Calculated properties

DFT-r2SCAN predicts that Sc27CN27 (space group I4mm, tetragonal) has a magnetization M of 0.00 μB/atom.

DFT-r2SCAN predicts that the Fe9Zr2Er (0001) surface (space group R-3m, rhombohedral) has a specific surface energy of 2.24 J/m^2.

derived from a search for surface states (r²SCAN+rVV10) gives defect chalcopyrite CdIn2Se4 (space group I-4) (remark: may differ on a face or cut of like energy) a semilocal E_g(surface)/E_g(bulk) of 58 %.

r²SCAN+rVV10 predicts that PdRhB (space group Pmmn, orthorhombic) has a ΔE_f of -0.30 eV atom⁻¹.

RPBE gives the (11-1) surface of Ni4B3 (space group C2/c) (no spin) a work function Φ of 4.61 eV.

DFT-r2SCAN gives RuTa4 (space group R-3m, rhombohedral) a theoretical density of 16.17 g/cm^3, a signed distance to the hull of all other phases (positive above) of 34 meV per atom, an E_coh of 7.85 eV atom⁻¹ and a DOS(E_F) of 0.53 per eV per atom.

DFT-r2SCAN gives FeCu3S4 (space group I-42m, tetragonal) a ΔE_f of -0.41 eV atom⁻¹.

DFT-r2SCAN gives Al2CoMn (space group I4/mmm, tetragonal) a theoretical density of 5.56 g/cm^3, a signed distance to the hull of all other phases (positive above) of 80 meV per atom, an E_coh of 4.14 eV atom⁻¹ and a DOS(E_F) of 0.40 per eV per atom.

r²SCAN, harmonic gives Ga8Cu4Dy (space group I4/mmm, tetragonal) a lowest zone-centre optical mode frequency calculated with r2SCAN (negative if imaginary) of 56 cm⁻¹, a highest zone-centre mode frequency from r²SCAN, neglecting LO–TO splitting of 239 cm⁻¹, a lowest cell-doubling phonon frequency (r2SCAN, negative if imaginary) of 44 cm⁻¹, a softest unstable phonon frequency calculated with the r2SCAN functional (negative, or 0 if there is none) of 0 cm⁻¹, an upper limit of the r2SCAN phonon spectrum of 259 cm⁻¹ and an average phonon frequency (r2SCAN) of 131 cm⁻¹.

DFT-PBEsol predicts that GaZr2Sb3 (space group P-4m2, tetragonal) has a theoretical density of 7.81 g/cm^3, a signed distance to the hull of all other phases (positive above) of -21 meV per atom and a DOS(E_F) of 0.35 per eV per atom.

DFT-r2SCAN gives CaAl5 (space group P6/mmm) a mean formation energy of a set of vacancies of 0.58 eV.

DFT-HSE06 predicts that Na7Sr8Mn8TlH48 (space group Imm2) has a theoretical energy band gap of 2.40 eV.

DFT-r2SCAN predicts that the Ta2Sc2C3 (31-1) surface (space group C2/m, monoclinic) has a work function Φ of 3.73 eV.

r²SCAN+rVV10, against HSE06's band edges gives Ge at the As position (Ge_As) in AlIn3As4 (space group P-43m, cubic) a classical energy barrier to non-radiative capture at the defect of 0.76 eV and a photon energy at the acceptor emission maximum of 0.70 eV.

DFT-r2SCAN gives Mn3B (space group Cmcm, orthorhombic) a ΔE_f of -0.22 eV atom⁻¹.

DFT-HSE06 predicts that Zn5Al2S8 (space group C2) has a theoretical min. direct gap of 3.64 eV.

DFT-HSE06 gives Nb4Ti3Ba8O24 (space group P-3m1, trigonal) a magnetization M of 0.00 μB/atom.

DFT-r2SCAN predicts that Er2Ni2Au (space group Cmmm) (no spin) has a ΔE_f of -0.65 eV atom⁻¹.

DFT-r2SCAN predicts that Cu2CoO5 (space group C2/c) has a ΔE_f of -0.71 eV atom⁻¹.

r²SCAN+U predicts that the Fe7AlP8O32 (001) surface (space group P1, triclinic) has a specific surface energy of 0.68 J/m^2.

DFT-r2SCAN gives the (010) surface of TiSnO4 (space group Cmmm) an ionization potential (IP) of 7.45 eV.

DFT-r2SCAN gives the Cu9BaSi4 (112) surface (space group I4/mcm, tetragonal) a specific surface energy of 1.40 J/m^2.

DFT-PBEsol predicts that In3Ti2 (space group P4/m, tetragonal) has a theoretical density of 7.60 g/cm^3, a signed distance to the hull of all other phases (positive above) of 36 meV per atom and a DOS(E_F) of 0.69 per eV per atom.

DFT-r2SCAN gives KAg2In3 (space group Cmcm) a magnetization M of 0.00 μB/atom.

DFT-PBEsol gives Pd6La2P3 (space group P-62m, hexagonal) a theoretical density of 8.67 g/cm^3, a signed distance to the hull of all other phases (positive above) of 28 meV per atom and a DOS(E_F) of 0.38 per eV per atom.

r²SCAN+rVV10 gives the PdK2Br4 (001) surface (space group P4/mmm, tetragonal) a specific surface energy of 0.31 J/m^2.

r²SCAN+rVV10 gives HgCr2O4 (space group Fd-3m) (remark: the magnetic order is undecided) a magnetization M of 0.86 μB/atom.

DFT-r2SCAN gives Zn4ZrMg3 (space group P4/mmm, tetragonal) a G-modulus of 46 GPa and an elastic modulus of 114 GPa.

DFT-r2SCAN gives Ga9Pt2Ho3 (space group Immm, orthorhombic) a G-modulus of 60 GPa and an elastic modulus of 149 GPa.

r²SCAN+rVV10 predicts that Ga2Si2O7 (space group P21/c, monoclinic) has an electron DOS mass of 0.40 m₀, a hole DOS mass of 16.26 m₀, a smallest vertical gap to the next band up among states near the conduction band edge of 1.84 eV, an electron effective mass in the lightest direction of 0.39 m₀, a m*_e along the heaviest axis of 0.44 m₀ and an energy of the lowest opposite-spin conduction state above the conduction band minimum of 0.00 eV.

DFT-r2SCAN gives a neutral O-site vacancy (V_O) in Ni4ZnO5 (space group C2/m, monoclinic) a total magnetic moment difference (cell with one vacancy minus perfect cell) of 0.00 Bohr magnetons.

r²SCAN+rVV10 gives Mn2GeSe4 (space group Pnma) a magnetization M of 0.00 μB/atom.